Calculated properties

rev-vdW-DF2//r2SCAN+rVV10 predicts that the reaction [C7H8N]* + HfCl4 → Cl* + [C7H8N]HfCl3 at a full inhibitor layer of p-toluidine (bound by toluidine → C7H8N* + ½ H2; 4.0 per nm²), less one molecule per cell, on bare Cu(111) (1.48 nm² cell) (remark: not checked against measurements) has a reaction energy (from the separated reactants to the separated products) of 0.20 eV.
transition-state theory on r2SCAN+rVV10 predicts that the reaction O-H* + HfCl4 → O-HfCl3* + HCl at a full inhibitor layer of (dimethylamino)dimethyl(3,3,3-trifluoropropyl)silane (bound by SiMe2(C2H4CF3)(NMe2) + H* → SiC5H10F3* + C2H7N; 2.1 per nm²), less one molecule per cell, on amorphous SiO2 with 4.1 OH per nm² (1.45 nm² cell, gas at 10 Pa) (remark: not checked against measurements; one patch of a glass that a learned potential made; the slab has a lower form; with estimated vibrations) has a log10 of the rate constant of desorption of the gaseous product in s⁻¹ (250 °C) of 12.3 and a log10 of the reaction probability per collision (250 °C) of -1.6.
transition-state theory on rev-vdW-DF2//r2SCAN+rVV10 gives the reaction Ru(cymene)(chd) → Ru(cymene)* + chd* (Ru(cymene)(chd) = (1,3-cyclohexadiene)(p-cymene)ruthenium) at a full inhibitor layer of butanethiol (bound by BuSH → C4H9S* + ½ H2; 5.6 per nm²), less one molecule per cell, on bare TiN(100) (1.78 nm² cell, gas at 10 Pa) (remark: not checked against measurements; from a constrained structure, not a true saddle; the final products' energy is unknown; the reference layer relaxed to a lower form; with estimated vibrations) a log10 of the net rate per site in s⁻¹, ignoring competing reactions (150 °C) of -102.7, a log10 of the net rate per site in s⁻¹, ignoring competing reactions (250 °C) of -83.5 and a log10 of the net rate per site in s⁻¹, ignoring competing reactions (350 °C) of -70.5.
transition-state theory on rev-vdW-DF2//r2SCAN+rVV10 gives the reaction C5H15N2Si* → CH3* + C4H12N2Si* at a full inhibitor layer of tris(dimethylamino)(methyl)silane (bound by SiMe(NMe2)3 → SiC5H15N2* + C2H6N*; 1.3 per nm²) on pristine W(110) (1.48 nm² periodic slab model) (remark: r2SCAN+rVV10 missed its lab check on layers' densities and losses; a higher saddle may lie on the way; faster ways of decomposing weren't searched; the product can fall back, so it assumes a further step that takes 1 s; the products may lie far above their lowest places; with estimated vibrations) a log10 of the net rate per site in s⁻¹, ignoring competing reactions (150 °C) of -12.2, a log10 of the net rate per site in s⁻¹, ignoring competing reactions (250 °C) of -10.0, a log10 of the net rate per site in s⁻¹, ignoring competing reactions (350 °C) of -8.5 and a log10 of the net rate per site in s⁻¹, ignoring competing reactions (450 °C) of -7.4.
transition-state theory on HSE06-D3(BJ)//r2SCAN+rVV10 gives the reaction HfCl4 → HfCl3* + Cl* at a full inhibitor layer of butanethiol (bound by BuSH + OH* → C4H9S* + H2O; 5.5 per nm²) on wurtzite ZnO(0001) surface hydroxylated with 5.6 OH/nm² at bridging sites (supercell area 1.44 nm², p_gas = 10 Pa) (remark: not checked against measurements; a higher saddle may lie on the way; an unconfirmed saddle; other bonds change too; the polar slab has an unscreened field; with estimated vibrations) a log10 of the rate constant of the reaction from the adsorbed state in s⁻¹ (250 °C) of -8.8.
transition-state theory on rev-vdW-DF2//r2SCAN+rVV10 predicts that the reaction [C8H17O3P]H* + MoO2Cl2 → [C8H17O3P]MoO2Cl* + HCl at a full inhibitor layer of octylphosphonic acid (bound by OctPO3H2 + NH2* → PC8H18O3* + NH3; 4.3 per nm²), less one molecule per cell, on non-crystalline Si₃N₄ with 4.3 surface NH₂ and 4.3 surface NH per square nanometer (supercell area 1.16 nm², p_gas = 10 Pa) (remark: not checked against measurements; an unconfirmed saddle; its edge-sharing tetrahedra may be unusually reactive; one patch of a glass that a learned potential made; the reference layer relaxed to a lower form; the slab has a lower form; with estimated vibrations) has a Arrhenius activation energy of the reaction from the adsorbed state (400 °C) of 0.56 eV, a log10 of the rate constant of the reaction from the adsorbed state in s⁻¹ (400 °C) of 7.5 and a log10 of the reaction probability per collision (400 °C) of -6.7.
transition-state theory on optB88-vdW//r2SCAN+rVV10 gives the reaction C2H3O2* + H2 → AcOH + H* at a full inhibitor layer of acetic acid (bound by AcOH + OH* → C2H3O2* + H2O; 4.1 per nm²) on amorphous MoO3 with 4.1 OH per nm² (a model of molybdenum's native oxide) (1.46 nm² cell, gas at 10 Pa) (remark: r2SCAN+rVV10 missed its lab check on layers' densities and losses; an upper limit; from a constrained structure, not a true saddle; one patch of a glass that a learned potential made; the loss may only thin the layer; the reference surface relaxed to a lower form; with estimated vibrations) a log10 of the net rate per site in s⁻¹, ignoring competing reactions (150 °C) of -13.0, a log10 of the net rate per site in s⁻¹, ignoring competing reactions (250 °C) of -9.8, a log10 of the net rate per site in s⁻¹, ignoring competing reactions (350 °C) of -7.6 and a log10 of the net rate per site in s⁻¹, ignoring competing reactions (450 °C) of -5.9.
transition-state theory on r2SCAN+rVV10 gives the reaction O-[C6H15Si]* + Hf(NMe2)4 → O-Hf(NMe2)3* + [C6H15Si]NMe2 (Hf(NMe2)4 = tetrakis(dimethylamido)hafnium) at a full inhibitor layer of butyl(dimethylamino)dimethylsilane (bound by SiMe2(nBu)(NMe2) + H* → SiC6H15* + C2H7N; 2.5 per nm²), less one molecule per cell, on amorphous HfO₂ with 6.7 OH/nm² (supercell area 1.19 nm², p_gas = 10 Pa) (remark: not checked against measurements; from a constrained structure, not a true saddle; one patch of a glass that a learned potential made; with estimated vibrations) a log10 of the prefactor of the reaction from the adsorbed state in s⁻¹ (250 °C) of 13.1 and a log10 of the rate constant of the reaction from the adsorbed state in s⁻¹ (250 °C) of -4.3.
transition-state theory on r2SCAN+rVV10 predicts that the reaction Ru(tmm)(CO)3 → C7H5O3Ru* + H* (by C-H scission; Ru(tmm)(CO)3 = tricarbonyl(trimethylenemethane)ruthenium) at a full inhibitor layer of acetone (bound by acetone → C3H5O* + ½ H2; 4.4 per nm²) on pristine Ru(0001) (supercell area 1.57 nm², p_gas = 10 Pa) (remark: not checked against measurements; an unconfirmed saddle; assumes that the H is carried off; no path to this product was searched; the inhibitors move aside, over an unknown barrier; with estimated vibrations) has a log10 of the net rate per site in s⁻¹, ignoring competing reactions (150 °C) of -9.0, a log10 of the net rate per site in s⁻¹, ignoring competing reactions (250 °C) of -7.5 and a log10 of the net rate per site in s⁻¹, ignoring competing reactions (350 °C) of -6.5.